Calculated properties

| crystal | space group | case | method | remark | result |
|---|---|---|---|---|---|
| monoclinic TaWS3Se | Pm | nanosheet, 3 layers | HSE06+D3(BJ) | doubtful | vacuum work function 5.74 eV |
| TeSe2 | - | Po substituting for Te in a sheet, 1 in 12 | HSE | doubtful: the cells may differ in a second way, such as a distortion that only some of them made, so their differences needn't come from the stated change | calculated widest band gap in the vicinity of the Fermi level 1.997 eV; calculated E_gap (HOMO-LUMO) 1.997 eV |